Simulation summary

Calculations on orthorhombic Rb2CuAs (Cmcm) with HSEsol yield a net moment of 0.00 μB per atom.

With r2SCAN meta-GGA, we obtain for Na5(BF4)2F3 (P3) a net moment of 0.00 μB per atom.

Calculations on LiAg3S2 (Ibam) with r²SCAN+rVV10 yield a net moment of 0.00 μB per atom.

Calculations on orthorhombic Re2NiOs (Cmcm) with r2SCAN meta-GGA yield a net moment of 0.00 μB per atom.

With r2SCAN meta-GGA, we obtain for triclinic Cr7Se9Cl3 (P1) a net moment of 1.11 μB per atom.

Calculations on orthorhombic NiIrB (Fdd2) with DFT (PBE) yield a net moment of 0.00 μB per atom.

Calculations on YMn6AlO9 (Cm) with r²SCAN+U yield a net moment of 0.00 μB per atom.

Calculations on Nowotny–Juza LiMgAs with HSEsol yield a net moment of 0.00 μB per atom.